Simulation summary

When hexagonal Zr6MoSb2 (space group P-62m) is calculated with r2SCAN meta-GGA, the plasma energy is 2.39 eV, the Fermi velocity v_F (rms) is 2.78 ×10⁵ m/s, the ρλ is 24.9 ×10⁻¹⁶ Ω m², the lowest plasma frequency ω_p is 1.81 eV, the largest principal plasma frequency is 3.25 eV and the electrical resistivity times electron mean free path (ρ·λ) for transport along the best axis is 13.5 ×10⁻¹⁶ Ω m².

We ran r2SCAN meta-GGA on Rb2Li14Sn3O14 (space group Immm) and found that its electron effective mass along the a axis is 0.49 mₑ, its m_e* along c is 0.55 mₑ and its effective mass of electrons along the crystallographic b axis is 0.58 mₑ.

We ran r2SCAN meta-GGA on orthorhombic ScIrGa4 (space group Cmcm) and found that its maximum ρλ over the transport axes is 27.1 ×10⁻¹⁶ Ω m².

We ran r2SCAN meta-GGA on Ra3CdSi2O8 (space group P-3m1) and found that its energy spacing of the two uppermost valence bands is 0.00 eV.

We ran r2SCAN+rVV10 on orthorhombic TaWTe4 (space group Pmn21) and found that its interband ε_2 at 0.5 eV is 17, its interband ε_2 at 0.75 eV is 19, its interband ε_2 at 1 eV is 19, its interband ε_2 at 1.25 eV is 13, its interband ε_2 at 1.5 eV is 8.8 and its interband ε_2 at 2 eV is 9.9.

We ran r2SCAN meta-GGA on Hf5ZrIn6 (space group Cmmm) and found that its electric field gradient (EFG) V_zz at zirconium nuclei is 5.42 ×10²¹ V/m², its EFG asymmetry parameter η at the Zr site is 0.04, its Zr quadrupolar coupling constant C_Q (absolute value) is 23.1 MHz and its highest-frequency Zr NQR line is 6.92 MHz.

We ran HSE06 hybrid DFT on TlMoBr5 (space group P-1) and found that its calculated smallest direct gap is 1.06 eV.

We ran r2SCAN meta-GGA on Ni5GaAs (space group P4/mmm) and found that its distance between the nearest nickel and arsenic atoms is 2.32 angstrom, its distance between the nearest nickel and gallium atoms is 2.50 angstrom and its shortest Ni–Ni bond length is 2.50 angstrom.

We ran r2SCAN+U on tetragonal NaPuMo2O8 (space group I-4) and found that its E_form is -2.45 eV/atom.

When monoclinic Sr2Ti2O5 (space group Cc) is calculated with r2SCAN+U, the valence band effective density of states N_v at room temperature is 5.9e+20 cm⁻³, the energy offset ΔE to the next same-spin valence band is 0.00 eV and the absolute energy difference between the majority- and minority-spin VBMs is 2.96 eV.

We ran r2SCAN meta-GGA on Zr3Sn (space group Pmmn) and found that its electric field gradient (EFG) V_zz at tin nuclei is 3.96 ×10²¹ V/m² and its EFG asymmetry parameter η at the Sn site is 0.98.

When monoclinic Ba4GeSI2 (space group P2/m) is calculated with r2SCAN+rVV10, the reflectance (λ = 450 nm) is 20 %, the reflectance (λ = 550 nm) is 22 %, the reflectance (λ = 633 nm) is 21 % and the reflectance (λ = 650 nm) is 21 %.

When monoclinic Zn3Fe2Al4O12 (space group C2/m) is calculated with r2SCAN+U, the cell volume per atom is 9.9 A^3/atom.

When monoclinic In7Sn3 (space group C2/m) is calculated with r2SCAN meta-GGA, the real part of the dielectric function at 633 nm is -31 and the ε″(633 nm) is 22.

When orthorhombic BaCu2GaAl2 (space group Cmcm) is calculated with r2SCAN meta-GGA, the maximum ρλ over the transport axes is 77.2 ×10⁻¹⁶ Ω m².

When RhH2F6 (space group C2/c) is calculated with r2SCAN+rVV10, the average partial charge on rhodium by Bader partitioning is 1.97 e, the average partial charge on hydrogen by Bader partitioning is 0.76 e and the average partial charge on fluorine by Bader partitioning is -0.58 e.

We ran r2SCAN meta-GGA on monoclinic Bi2ScGaO6 (space group P21/c) and found that its energy spacing of the two uppermost valence bands is 0.00 eV.

When orthorhombic Sc3As2 (space group Pnma) is calculated with r2SCAN meta-GGA, the net magnetization is 0.094 T and the spin polarisation at the Fermi level is -4 %.

We ran r2SCAN shifted to the HSE06 gap with spin–orbit coupling on AgPb2PaS5 (space group Cmc21) and found that its index of refraction along a at a wavelength of 589 nm is 3.43, its RI at 589 nm (along b) is 3.38 and its refractive index at 589 nm for light polarized along c is 3.08.

We ran r2SCAN meta-GGA on UNi2SiC (space group Cmcm) and found that its electric field gradient (EFG) V_zz at nickel nuclei is -2.63 ×10²¹ V/m², its EFG asymmetry parameter η at the Ni site is 0.02, its Ni quadrupolar coupling constant C_Q (absolute value) is 10.3 MHz, its highest-frequency Ni NQR line is 5.16 MHz, its electric field gradient (EFG) V_zz at silicon nuclei is 1.64 ×10²¹ V/m² and its EFG asymmetry parameter η at the Si site is 0.72.

We ran r2SCAN+rVV10 on monoclinic La4SbAs2Se (space group P2/m) and found that its lightness in the CIE L*a*b* color space is 63, its a* value is 0.00, its CIELAB b* is -1 and its C* is 1.

We ran r2SCAN meta-GGA on cubic Pd2CuZn (space group Fm-3m) and found that its reflectance (λ = 450 nm) is 54 %, its reflectance (λ = 550 nm) is 59 %, its reflectance (λ = 633 nm) is 64 % and its reflectance (λ = 650 nm) is 64 %.

When Ca2Mg12Al7 (space group P-3) is calculated with r2SCAN meta-GGA, the density of states at the Fermi energy is 0.36 per eV per atom.

We ran r2SCAN meta-GGA on trigonal LaSc2 (space group P-3m1) and found that its La 5d projected DOS at the Fermi level (states/eV per La atom) is 0.93, its La 4f projected DOS at the Fermi level (states/eV per La atom) is 0.11 and its Sc 3d projected DOS at the Fermi level (states/eV per Sc atom) is 0.74.